Simulation summary

Crystal  Space group  Functional  Calculated band gap [eV]  expt.
HgNiF6  #148  HSE  3.40  -
Cu2CdGe3S8  P1  HSE  1.91  -
La8PdTa7O31F  P1  r2SCANh  2.18  -
LiMg2AlTe4  #82  HSE  3.01  -
MgZnGaSbN4  #7  DD-r2SCANH with spin-orbit coupling  2.94  -
BaBeGeO4  #159  HSE  5.73  -
KTi4GeO2Te2  P4/mmm  r²SCAN  0.00  -
RaSnO3  P63/mmc  r2SCAN+rVV10  2.42  -
WRe7  #225  r²SCAN  0.00  -
RhIrSi2  #11  r²SCAN  0.00  -
SiC  #164  r²SCAN  1.90  SiC (4H, P63mc): band gap = 3.26 eV (300 K)
Sr16Ca7AlTaW7O48  #1  r2SCANh  4.14  -
ZrCoSi  Pnma  r²SCAN  0.00  -
Ba3TaF11  Cmc21  HSE  6.89  -
YUO4  #141  HSE  2.62  -
SrRu2O8  I-4  r²SCAN  0.00  -